Computed values

| Crystal | Space group | Method | Result | experiment |
|---|---|---|---|---|
| Ti₅Ir₄Al | P4/mmm, tetragonal | LDA | formation energy -0.7 eV per atom | - |
| CuAu-ordered Ga₂PAs | P4̄m2, tetragonal | GW (G₀W₀@LDA) | calculated smallest direct gap 1.576 eV | GaP0.5As0.5 (alloy, F-43m): smallest direct gap = 2.04 eV (polycrystal, 1e+17 carriers per cm³, 300 K, electroreflectance) |
| Na₂ZrF₆ | P3̄1m, trigonal | PET-MAD-S 1.6 (machine-learned potential) | bulk modulus 48 GPa | - |
| TiMo₂Mn | F4̄3m, cubic | PET-OMat-S (machine-learned potential) | bulk modulus 209 GPa | - |